Calculated properties

- ordered AlSb0.2P0.6As0.2 [P1]: r²SCAN (remark: doubtful: it includes the strain energy of another functional's geometry) enthalpy of mixing ΔH_mix from the I-4 end members Al5P4As and Al5Sb4As 25.50 meV per atom
- ordered AlSb0.6P0.2As0.2 [P1]: r²SCAN (remark: doubtful: it includes the strain energy of another functional's geometry) enthalpy of mixing ΔH_mix from the I-4 end members Al5P4As and Al5Sb4As 20.73 meV per atom